Calculated properties

Q: What does r²SCAN molecular dynamics give for one impact of a neutral 25 eV H atom on free-standing single-layer hexagonal BN (incident along the normal, on a line that passes 0.71 Å from B at the top and 0.73 Å from N at the top, slab at 0 K) (remark: not checked against measurements; one trajectory, not a mean)?
A: The kinetic energy of the transmitted H is 20.85 eV, the share of its energy that the transmitted H keeps is 83.4 %, the exit angle of the transmitted H (from the normal) is 8 degrees and the scattering angle of the transmitted H (from its incident direction) is 8 degrees.